| formula | symmetry | system | method | result |
|---|---|---|---|---|
| CdAl4Sb4S | R3m | Cd on Al's site | the study of a defect (r2SCAN, against HSE06's band edges) | mid-gap defect formation energy in the most favourable chemical-potential limit 0.48 eV |
| β-MoMgO₄ | C2/m | Naᵢ | the study of a defect (r2SCAN, against HSE06's band edges, with one trapped carrier's self-interaction removed) | mid-gap defect formation energy in the most favourable chemical-potential limit 0.21 eV; energy to form the interstitial from its elemental reservoir at a mid-gap Fermi level -2.02 eV |
| Y₂Ba₂O₅ | C2/m | Coᵢ | the study of a defect (r2SCAN, against HSE06's band edges) | mid-gap defect formation energy in the most favourable chemical-potential limit 2.11 eV; energy to form the interstitial from its elemental reservoir at a mid-gap Fermi level 2.11 eV |
| body-centered tetragonal NbO₂ | I4₁/a | Sᵢ | the study of a defect (r2SCAN, against HSE06's band edges) | mid-gap defect formation energy in the most favourable chemical-potential limit 3.99 eV; energy to form the interstitial from its elemental reservoir at a mid-gap Fermi level 2.60 eV |
| HgZn3Se4 | P-43m | interstitial Hg | the study of a defect (r2SCAN, against HSE06's band edges) | mid-gap defect formation energy in the most favourable chemical-potential limit 1.88 eV; energy to form the interstitial from its elemental reservoir at a mid-gap Fermi level 1.88 eV |
| InHg₂AgS₄ | Cm | Na_Hg | the study of a defect (r2SCAN+rVV10, against HSE06's band edges) | mid-gap defect formation energy in the most favourable chemical-potential limit 0.63 eV |
| Sc₆Ba₅O₁₄ | Cmc2₁ | Ca_Sc | the study of a defect (r2SCAN, against HSE06's band edges) | mid-gap defect formation energy in the most favourable chemical-potential limit 0.45 eV |
| La₄Ba₃O₉ | R3 | Naᵢ | the study of a defect (r2SCAN, against HSE06's band edges) | mid-gap defect formation energy in the most favourable chemical-potential limit -0.20 eV; energy to form the interstitial from its elemental reservoir at a mid-gap Fermi level -0.20 eV |
| GaMg₂SbN₄ | Pmn2₁ | Liᵢ | the study of a defect (r2SCAN, against HSE06's band edges) | mid-gap defect formation energy in the most favourable chemical-potential limit 0.48 eV; energy to form the interstitial from its elemental reservoir at a mid-gap Fermi level -0.52 eV |
| BeHg₄Se₅ | I4̄ | Alᵢ | the study of a defect (r2SCAN+rVV10, against HSE06's band edges) | mid-gap defect formation energy in the most favourable chemical-potential limit 0.40 eV; energy to form the interstitial from its elemental reservoir at a mid-gap Fermi level -1.43 eV |
| AlGa₇P₈ | F4̄3m | Ni_Al | the study of a defect (r2SCAN, against HSE06's band edges) | mid-gap defect formation energy in the most favourable chemical-potential limit 1.29 eV; formation energy of the defect on its preferred site (Fermi level at midgap, most favourable chemical potentials) 1.29 eV |
| WYN₃ | C2/c | Ta_W | the study of a defect (r2SCAN, against HSE06's band edges) | mid-gap defect formation energy in the most favourable chemical-potential limit 1.12 eV |